With DFT-r2SCAN, we obtain for monoclinic Sr-Ag-Au-Bi compound Sr2AgAuBi2 (Cm) a density of states within about 0.4 eV of the Fermi level of 0.060 states/eV per atom and an energy of mixing from SrAuBi and SrAgBi in the P63mc structure of 3.139 meV/atom.
With TM, we obtain for tetragonal InAlLa2Ca4O2 (I4/mmm) a density of states within about 0.4 eV of the Fermi level of 0.321 states/eV per atom.
Calculations on Ti3Mo2WB6 (C2) with DFT-HSE06 yield a density of states within about 0.4 eV of the Fermi level of 0.168 states/eV per atom.
Calculations on orthorhombic CuC2P3 (Cmcm) with HSE06+D3(BJ) (remark: doubtful: it relaxed to a cell whose proportions differ from the given one's by over 8%) yield a density of states within about 0.4 eV of the Fermi level of 0.232 states/eV per atom.
With DFT-r2SCAN, we obtain for rhombohedral zirconium niobium nitride ZrNb5N6 (R32) a density of states within about 0.4 eV of the Fermi level of 0.307 states/eV per atom.
Calculations on Pt8PdAu3 (C2/m) with DFT-r2SCAN yield a density of states within about 0.4 eV of the Fermi level of 1.157 states/eV per atom, a shear modulus (Hill average) of 45.67 GPa, a Young's modulus (Hill average) of 128.4 GPa, a highest zone-centre vibration of the computed cell of 189.5 cm⁻¹, an energy of mixing from Pt2Pd and Pt2Au in the I4/mmm structure of -2.618 meV/atom and a Poisson's ratio (Hill average) of 0.406.
Calculations on HfTi2N2 (C2/m) with WC yield a density of states within about 0.4 eV of the Fermi level of 0.395 states/eV per atom.
With DFT (LDA), we obtain for orthorhombic In2SiSTe2 (Fmm2) a density of states within about 0.4 eV of the Fermi level of 0.440 states/eV per atom.